DFT results

monoclinic As5 Ca1 Ge2 Ni9 Rh3 in Pm was studied in DFT-r2SCAN, where its magnetic moment equals 0.0 μB/atom.

cubic Ag4 Ga3 Sc8 Sn1(3 2 1) surface in Pm-3m was studied in DFT-PBEsol, where its surface energy equals 1.4 J/m2.

Within DFT-r2SCAN, monoclinic Ge6 Lu2 Pt1 in C2/m is found to have a density of 9.40 g/cm³, an energy above competing phases of 17 meV/atom, a cohesive energy of 4.74 eV/atom and a states at Fermi level of 0.18 per eV per atom.

Within DFT-r2SCAN, tetragonal Ba2 H6 Rh1(1 1 0) surface in I4/mmm is found to have an ionization potential of 4.2 eV.

orthorhombic La2 Pt1 in Pnnm was studied in DFT-r2SCAN, where its density equals 7.62 g/cm³, its cohesive energy equals 5.33 eV/atom and its states at Fermi level equals 0.929 per eV per atom.

Within DFT-r2SCAN, orthorhombic Ga1 Si1 Ta1 in Fdd2 is found to have a formation energy of -0.3 eV/atom.

Within DFT-HSE06, orthorhombic As1 Be1 Ga1 Te1 in Pmn21 is found to have a theoretical least direct gap of 2.30 eV and a theoretical band gap with spin-orbit coupling of 2.01 eV.

Within DFT-r2SCAN, MgHf4C3N2 in R-3m is found to have a volume of 12 Å³/atom.

The (100) surface of RaNiC2 in P4/nmm was studied in DFT-r2SCAN (remark: on (100), next to Ni and Ra, at a higher saddle than the lowest, with the bond at 0.82 Å), where its transition-state energy for splitting H2 in r2SCAN equals 0.15 eV.

In2O2(CO3) in Pbam was studied in DFT-r2SCAN, where its density equals 5.35 g/cm³, its energy above competing phases equals 105 meV/atom and its cohesive energy equals 4.87 eV/atom.

orthorhombic Mo5 O2 S8 in Cmcm was studied in DFT-r2SCAN, where its shear modulus equals 28 GPa and its Young's modulus equals 70 GPa.

monoclinic Mo2 S4 V1 in C2/m was studied in DFT-r2SCAN, where its density equals 5.32 g/cm³, its energy above competing phases equals 21 meV/atom and its cohesive energy equals 4.95 eV/atom.